First-principles data

We ran HSE06+D3 on a 2D slab of Hf<sub>2</sub>Se<sub>6</sub>Ti in P-31m (1-layer) and found that its cleaving energy is 0.26 J m-2.
We ran r2SCAN on Ag<sub>5</sub>Cu<sub>3</sub>Ti in Imm2 (remark: doubtful) and found that its enthalpy of mixing ΔH<sub>mix</sub> from the I4/mmm end members TiCu<sub>8</sub> and TiAg<sub>8</sub> is 97.01 meV/atom.
We ran LDA on a neutral Mg-on-Co antisite in MgZrCo in Cmcm (36-atom cell) and found that its mean density of states in a window of roughly ±0.4 eV centred on E<sub>F</sub> is 0.712 states/eV per atom.
When Ge substituting for Sn in Y6NiSn2 in P-62m (1 in 6) is calculated with r2SCAN+SOC, the substitution energy E<sub>sub</sub> is 0.09 eV.
We ran PBEsol+DMFT on the (110) Rh<sub>2</sub>ScZr surface in Fm-3m (thickness t = 4.6 Å) and found that its largest long-lived d-shell local moment in the paramagnetic state is 0.033 μB, its max. instantaneous d moment is 1.201 μB and its effective mass enhancement is 1.032.
When a neutral Ag vacancy in KAg2SbSe4 in I-42m (32-atom cell, from the pure elements) is calculated with PBEsol, the defect formation enthalpy ΔH<sub>f</sub> is 0.28 eV.
When Co<sub>4</sub>FeSb<sub>4</sub> in I4/m is calculated with SOGGA, the total magnetic moment per atom is 0.37 μ_B/atom.
When V<sub>La</sub><sup>0</sup> in Ag<sub>3</sub>LaPt<sub>2</sub> in P6/mmm (36 atoms per supercell, pure elements as reference) is calculated with HSE06 (remark: doubtful: it includes the strain energy of another functional's geometry), the defect formation enthalpy ΔH<sub>f</sub> is 5.03 eV.